Computed values

PBEsol ΔSCF on r²SCAN+rVV10 geometries gives a surface Y atom (bonded to 5 O, and to O of the adsorbate; 1.4 Å below the adsorbate-free surface's top heavy atom) beside reacted acetylacetone (enol) (split into C5H7O2 (on Y) and H (on O)) on bixbyite Y<sub>2</sub>O<sub>3</sub>(111) fluorinated to 3.1 bridge-bonded F atoms nm⁻² (coverage 0.52 per nm²) (remark: its lab check passed, but had no case like this; other products may be lower; less sure for a transition metal in a compound) a core-level Y 3d5/2 binding-energy shift (relative to the substrate's own line) of 0.42 eV.